Calculated properties

Task: estimate the HSE06@PBE result for the (010) surface of Ga₅AlAs₆ in Cm, no. 8 (12.2 Å thick).
Answer: theoretical electronic band gap 1.6 eV

Task: estimate the DFT (PBE) result for a P dopant on a N site (next to 3 Al and 1 Ta) in Al₃Ta₃N₈ in R-3m, no. 166 (1 out of 16).
Answer: theoretical maximum gap around the Fermi energy 0.290 eV and theoretical ε(lowest unoccupied) − ε(highest occupied) 0.290 eV

Task: estimate the WC result for the (001) surface of V₄GaS₈ in F-43m, no. 216 (14.4 Å thick).
Answer: mean density of states in a window of roughly ±0.2 eV centred on EF 0.562 states/eV per atom, spin polarization near the Fermi level 11.41 % and maximum local spin moment 0.943 μB

Task: estimate the PBE+D3(BJ) result for a Pb dopant on an In site in InGa₃Se₃S in P3m1, no. 156 (1 out of 4).
Answer: substitutional energy 1.5 eV